According to r2SCAN, cristobalite-like BO₄P has an E_f of -2.48 eV atom⁻¹.
At the HSE06+D3 level, hexagonal CaHIO [P6₃mc, no. 186] shows an E_f of -1.97 eV atom⁻¹.